Simulation summary

Within HSE06 (relaxed in HSE06), interstitial H in a non-crystalline In-Ga-Sn mixed oxide (In:Ga:Sn = 4:1:1 by moles of metal) (E_F = E_CBM, μ = ½E(H2)) (remark: a learned potential made the glass; not checked against measurements; some of its traps are shallow in r2SCAN, and may ionise in a larger cell) is found to have a standard deviation over sites of the formation energy (charge -1) of 0.63 eV.
Within r2SCAN, an O vacancy holding one H in amorphous In-W oxide (In:W = 14:1) (Fermi level at the conduction band minimum, against ½O2 and ½H2) (remark: a learned potential made the glass; not checked against measurements; single trapped electrons weren't searched, and may be lower in hybrids; some of its traps are shallow in r2SCAN, and may ionise in a larger cell; at some sites another trap is over 1 eV lower) is found to have a standard deviation over sites of the formation energy (charge -1) of 0.63 eV.